HSE06 gives Ba2Zn2ClF7 in P21/m a magnetic moment of 0.00 Bohr magnetons per atom.
r2SCAN+rVV10 predicts that Cd2MnO4 in Pbam has a mean atomic volume of 11.3 Å^3/atom.
r²SCAN predicts that Y2IrCu3 in P21/m (no spin) has an E_form of -0.42 eV/atom.
r2SCAN+rVV10 predicts that a (121)-oriented surface of orthorhombic perovskite YGaO₃ has a surface energy γ of 1.68 J m⁻².